Calculated properties

Ge4SbTe4 in P3m1, temperature: 300, bands: hse06, carriers: electrons, doping: 19
functional: perturbation theory (r2SCAN)
electronic permittivity, as AMSET was given it: 41.2

WAl3 in P63/mmc
functional: r2SCAN meta-GGA
net moment: 0.00 μB/atom

rhombohedral BaBiO3
functional: HSE06 hybrid DFT
theoretical least direct gap: 1.82 eV

TmY2O3BrCl2 in P-3m1
functional: r2SCAN+D4
energy of formation: -3.43 eV/atom

ZrCu6Ga6 in Immm
functional: r2SCAN meta-GGA
bulk modulus: 131 GPa

Ge3OF4 in P213
functional: r2SCAN+rVV10
energy of formation: -1.92 eV/atom

In5Ta5O4(CN2)F20 in P2, without spin polarization
functional: HSE06 hybrid DFT
theoretical band gap: 3.71 eV

ordered In0.4Al0.6As in I-4m2
functional: r2SCANh
theoretical band gap: 1.89 eV

BePO2N in Cc
functional: r2SCAN meta-GGA
energy of formation: -2.08 eV/atom

VCoSi in P-62m
functional: HSE06 hybrid DFT
theoretical band gap: 0.00 eV

HgZnTe2 in P-4m2
functional: HSE06 hybrid DFT
theoretical least direct gap: 0.90 eV

Na2ZnGeSe4 in I-4
functional: r2SCAN+rVV10
net moment: 0.00 μB/atom

rhombohedral Dy2Zn17
functional: phonons alone in r2SCAN, at 300 K
mean free path of electrons at 300 K in r2SCAN: 12.1 nm

ordered Mg3As1.5P0.5 in P-3m1, temperature: 300
functional: Boltzmann equation in PET-MAD, on a structure that the potential relaxed and DFT didn't
share of the lattice thermal conductivity that is tunnelling between modes at 300 K by the Boltzmann equation in a learned potential: 21.08 %
share of the heat-carrying phonons' scattering that is by four-phonon collisions at 300 K by the Boltzmann equation in a learned potential: 13.2 %
free path beyond which half of the heat is carried at 300 K by the Boltzmann equation in a learned potential: 18.7 nm
lattice thermal conductivity along a at 300 K by the Boltzmann equation in a learned potential: 1.69 W/(m K)
lattice thermal conductivity along b at 300 K by the Boltzmann equation in a learned potential: 1.69 W/(m K)
lattice thermal conductivity along c at 300 K by the Boltzmann equation in a learned potential: 1.78 W/(m K)

KH in P63/mmc
functional: r2SCAN meta-GGA
theoretical band gap: 3.71 eV

CsMg5ZnAl5Te14 in P1
functional: HSE06 hybrid DFT
theoretical band gap: 2.96 eV